formula & symmetry & theory & magnetic moment [μB/atom] \\
\hline
YLiSi & No. 187 & DFT (r2SCAN) & 0.00 \\
PbNa₄CsSb & No. 160 & DFT (r2SCAN) & 0.00 \\
MgNbNi2Sb2 & P-4m2 & DFT (r2SCAN) & 0.00 \\
ordered SnTe₀.₅S₀.₅ & No. 31 & DFT-PBE & 0.00 \\